First-principles data

## amorphous indium gallium zinc oxide with an atomic ratio of In:Ga:Zn = 1:1:2, O atom (neighbours Ga at 1.86 Å (which has 4 O), Zn at 1.97 Å (4 O), In at 2.04 Å (5 O); 3.13 Å from the defect) at an O vacancy (charge 0; the missing O was bonded to 1 In and 2 Ga; nearest metals Ga at 1.5 Å, Ga at 1.6 Å, In at 2.3 Å, Zn at 3.1 Å and Ga at 3.4 Å)
HSE06 on r2SCAN geometries results
remark: such values missed their lab check; a learned potential made the glass
C_Q(¹⁷O): 5.91 MHz
asymmetry parameter of the nuclear quadrupole interaction: 0.43

## bixbyite In2O3 (space group No. 206), vacancy-vacancy pair (V_O–V_O), charge +2
DFT-r2SCAN results
remark: such values missed their lab check, which had only other elements
In 3d binding energy shift relative to defect-free bulk in the initial-state approximation (single atom 1.4 Å from the defect centre): 1.04 eV
mean In 3d BE shift vs. defect-free bulk in the initial-state approximation (2 atoms 3.0 Å from the defect centre, lower-valued of 2 groups at this distance): 0.98 eV
indium 3d initial-state chemical shift in binding energy, referenced to the perfect lattice and averaged over the 2 atoms in the higher-valued of 2 distinct sets lying 3.0 Å from the centre of the defect: 1.08 eV
mean initial-state In 3d binding energy shift of 2 atoms at 3.7 Å from the defect centre, relative to the pristine crystal: 0.85 eV